a-SiC:H with 42 at.% H (modeled as Si₄₀C₄₄H₆₀), one CO molecule; transition-state theory on PBE0-D3(BJ) on r2SCAN+rVV10 geometries (remark: not checked against measurements; the glass is a bond-switching model; for the intact gas, which may also react with the glass; uncertain by an order of magnitude or more; a real film may be far more permeable; in some cells a lower path may be missing); dilute-gas permeability at 25 °C (log10 of the value in mol/(m s Pa), median of 5 cells) -44.5; dilute-gas permeability at 200 °C (log10 of the value in mol/(m s Pa), median of 5 cells) -33.8; dilute-gas permeability at 400 °C (log10 of the value in mol/(m s Pa), median of 5 cells) -28.4
hydrogenated amorphous silicon, with 10% H (modelled as H12Si108), one CO2 molecule; transition-state theory on rev-vdW-DF2 on r2SCAN+rVV10 geometries (remark: not checked against measurements; a learned potential made the glass; for the intact gas, which may also react with the glass; may be too low, as a cell with no path isn't counted; uncertain by an order of magnitude or more; a real film may be far more permeable); log10 of the permeability in mol/(m s Pa) (dilute gas, 25 °C, median from one cell) -41.1; log10 of the permeability in mol/(m s Pa) (dilute gas, 200 °C, median from one cell) -31.8; log10 of the permeability in mol/(m s Pa) (dilute gas, 400 °C, median from one cell) -27.0
organosilicate glass (SiCOH) in porous form (methyl:Si = 2:3, cell formula Si₂₇C₁₈O₄₅H₅₄), one HCl molecule; transition-state theory on r2SCAN on r2SCAN+rVV10 geometries (remark: not checked against measurements; the glass is a bond-switching model; may hold only below about 10^5 Pa; uncertain by an order of magnitude or more; a real film may be far more permeable; in some cells a lower path may be missing, or the top is approximate, as no saddle converged, or the gas only turns or shifts at the saddle); dilute-gas permeability at 25 °C (log10 of the value in mol/(m s Pa), median of 5 cells) -12.8
glassy TiO₂, one He atom, at the bottleneck of one simulation cell, within a ring of 6 Ti and 6 O, centered 1.34 Å from the nearest atom of the unperturbed glass, shortest contact He···O 2.02 Å; transition-state theory on r2SCAN+rVV10 (remark: not checked against measurements; a learned potential made the glass; bonds of the glass change; uncertain by an order of magnitude or more; a real film may be far more permeable); log10 of that cell's dilute-gas permeability in mol/(m s Pa) at 25 °C -38.9; log10 of that cell's dilute-gas permeability in mol/(m s Pa) at 200 °C -29.5; log10 of that cell's dilute-gas permeability in mol/(m s Pa) at 400 °C -24.7
P-doped silica glass (PSG, atomic P/Si = 1/8, Si₃₂P₄O₇₄ supercell), one HF molecule; transition-state theory on rev-vdW-DF2 on r2SCAN+rVV10 geometries (remark: not checked against measurements; the glass is a bond-switching model; may hold only below about 10^-1 Pa; uncertain by an order of magnitude or more; a real film may be far more permeable; in some cells a lower path may be missing); dilute-gas permeability at 25 °C (log10 of the value in mol/(m s Pa), median of 5 cells) -15.9
amorphous Si₃₆F₈O₆₈ representing fluorosilicate glass (SiOF) with 7 at.% F, one Xe atom, bottleneck geometry for a single cell: centre to nearest atom of the empty glass 2.28 Å, shortest guest–glass separation Xe···O 3.02 Å; transition-state theory on r2SCAN+rVV10 (remark: not checked against measurements; the glass is a bond-switching model; uncertain by an order of magnitude or more; a real film may be far more permeable); log10 of that cell's dilute-gas permeability in mol/(m s Pa) at 25 °C -29.2; log10 of that cell's dilute-gas permeability in mol/(m s Pa) at 200 °C -23.6; log10 of that cell's dilute-gas permeability in mol/(m s Pa) at 400 °C -20.8; log10 of that cell's dilute-gas permeability in mol/(m s Pa) at 900 °C -17.9
Si₄₄N₆₂H₂₆ supercell representing amorphous SiN:H with 20 at% H, one Ar atom; transition-state theory on r2SCAN on r2SCAN+rVV10 geometries (remark: not checked against measurements; the glass is a bond-switching model; uncertain by an order of magnitude or more; a real film may be far more permeable); dilute-gas permeability at 25 °C (log10 of the value in mol/(m s Pa), median of 5 cells) -73.6; dilute-gas permeability at 200 °C (log10 of the value in mol/(m s Pa), median of 5 cells) -51.7; dilute-gas permeability at 400 °C (log10 of the value in mol/(m s Pa), median of 5 cells) -40.6
borophosphosilicate glass (BPSG) with 3 B and 2 P atoms per 14 Si atoms (Si₂₈B₆P₄O₇₅ cell), one Ne atom; transition-state theory on r2SCAN on r2SCAN+rVV10 geometries (remark: not checked against measurements; the glass is a bond-switching model; uncertain by an order of magnitude or more; a real film may be far more permeable; in some cells the top is approximate, as no saddle converged); dilute-gas permeability at 25 °C (log10 of the value in mol/(m s Pa), median of 5 cells) -19.3; dilute-gas permeability at 200 °C (log10 of the value in mol/(m s Pa), median of 5 cells) -17.1; dilute-gas permeability at 400 °C (log10 of the value in mol/(m s Pa), median of 5 cells) -16.0; dilute-gas permeability at 900 °C (log10 of the value in mol/(m s Pa), median of 5 cells) -14.9
amorphous C₉₆H₅₄ (a-C:H, [H] = 36 at.%), one CO molecule, site: one cell's bottleneck, ring: 21 C, center to nearest atom of undisturbed glass: 1.32 Å, shortest contact: O–H 2.03 Å; transition-state theory on r2SCAN+rVV10 (remark: not checked against measurements; the glass is a bond-switching model; for the intact gas, which may also react with the glass; uncertain by an order of magnitude or more; a real film may be far more permeable); log10 of that cell's dilute-gas permeability in mol/(m s Pa) at 25 °C -36.1; log10 of that cell's dilute-gas permeability in mol/(m s Pa) at 200 °C -28.5; log10 of that cell's dilute-gas permeability in mol/(m s Pa) at 400 °C -24.6
a-SiCN:H with 21 at.% H (modeled as Si₄₆N₃₂C₂₆H₂₈), one Ne atom; transition-state theory on r2SCAN+rVV10 (remark: not checked against measurements; the glass is a bond-switching model; uncertain by an order of magnitude or more; a real film may be far more permeable; in some cells the top is approximate, as no saddle converged); dilute-gas permeability at 25 °C (log10 of the value in mol/(m s Pa), median of 5 cells) -31.1; dilute-gas permeability at 200 °C (log10 of the value in mol/(m s Pa), median of 5 cells) -24.8; dilute-gas permeability at 400 °C (log10 of the value in mol/(m s Pa), median of 5 cells) -21.5
hybrid organosilica glass (SiCOH) with CH₂ substituted for one in four bridging oxygens (simulation cell Si₃₂C₁₆O₄₈H₃₂), one H2 molecule, at one supercell's bottleneck, with a closest H–H contact of 1.93 Å and its centre 1.87 Å from the nearest atom of the empty host; transition-state theory on r2SCAN+rVV10 (remark: not checked against measurements; the glass is a bond-switching model; uncertain by an order of magnitude or more; a real film may be far more permeable); log10 of that cell's dilute-gas permeability in mol/(m s Pa) at 25 °C -14.7; log10 of that cell's dilute-gas permeability in mol/(m s Pa) at 200 °C -13.8; log10 of that cell's dilute-gas permeability in mol/(m s Pa) at 400 °C -13.3
glassy Al₂O₃, one Kr atom; transition-state theory on rev-vdW-DF2 on r2SCAN+rVV10 geometries (remark: not checked against measurements; a learned potential made the glass; uncertain by an order of magnitude or more; a real film may be far more permeable; in some cells the gas only turns or shifts at the saddle, or one of the path's saddles is unconfirmed, so the barrier may be too low, or a lower path may be missing, or the top is approximate, as no saddle converged); dilute-gas permeability at 25 °C (log10 of the value in mol/(m s Pa), median of 5 cells) -120.9; dilute-gas permeability at 200 °C (log10 of the value in mol/(m s Pa), median of 5 cells) -81.6; dilute-gas permeability at 400 °C (log10 of the value in mol/(m s Pa), median of 5 cells) -61.7
amorphous Si3N4, one Kr atom, at one cell's bottleneck, in a ring of 5 Si and 5 N atoms, centred 1.85 Å from the nearest atom of the undisturbed glass, closest contact Kr to Si 2.23 Å; transition-state theory on r2SCAN+rVV10 (remark: not checked against measurements; a learned potential made the glass; bonds of the glass change; a lower path may be missing; uncertain by an order of magnitude or more; a real film may be far more permeable); log10 of that cell's dilute-gas permeability in mol/(m s Pa) at 25 °C -194.3; log10 of that cell's dilute-gas permeability in mol/(m s Pa) at 200 °C -127.8; log10 of that cell's dilute-gas permeability in mol/(m s Pa) at 400 °C -94.1; log10 of that cell's dilute-gas permeability in mol/(m s Pa) at 900 °C -60.1
amorphous HfSiO4, one H2O molecule, at one cell's bottleneck, centred 1.37 Å from the nearest atom of the undisturbed glass, closest contact H to O 1.70 Å; transition-state theory on r2SCAN+rVV10 (remark: not checked against measurements; a learned potential made the glass; bonds of the glass change; may hold only below about 10^-9 Pa; for the intact gas, which may also react with the glass; the barrier is only a lower bound for its path; uncertain by an order of magnitude or more; a real film may be far more permeable); log10 of that cell's dilute-gas permeability in mol/(m s Pa) at 25 °C -22.5
amorphous SiO2, one NO molecule, at one cell's bottleneck, in a ring of 7 Si and 7 O atoms, centred 2.07 Å from the nearest atom of the undisturbed glass, closest contact N to O 2.58 Å; transition-state theory on r2SCAN+rVV10 (remark: not checked against measurements; a learned potential made the glass; the search can miss sites where the gas takes an electron or reacts; uncertain by an order of magnitude or more; a real film may be far more permeable); log10 of that cell's dilute-gas permeability in mol/(m s Pa) at 25 °C -24.8; log10 of that cell's dilute-gas permeability in mol/(m s Pa) at 200 °C -21.3; log10 of that cell's dilute-gas permeability in mol/(m s Pa) at 400 °C -19.5; log10 of that cell's dilute-gas permeability in mol/(m s Pa) at 900 °C -17.5
organosilica glass (SiCOH) with equimolar CH3 and Si (model composition Si₂₂C₂₂O₃₃H₆₆), one N2 molecule; transition-state theory on r2SCAN+rVV10 (remark: not checked against measurements; the glass is a bond-switching model; uncertain by an order of magnitude or more; a real film may be far more permeable; in some cells what the saddle joins is unconfirmed, or a lower path may be missing, or the top is approximate, as no saddle converged, or the gas only turns or shifts at the saddle, or one of the path's saddles is unconfirmed, so the barrier may be too low); dilute-gas permeability at 25 °C (log10 of the value in mol/(m s Pa), median of 5 cells) -18.6; dilute-gas permeability at 200 °C (log10 of the value in mol/(m s Pa), median of 5 cells) -17.1; dilute-gas permeability at 400 °C (log10 of the value in mol/(m s Pa), median of 5 cells) -16.2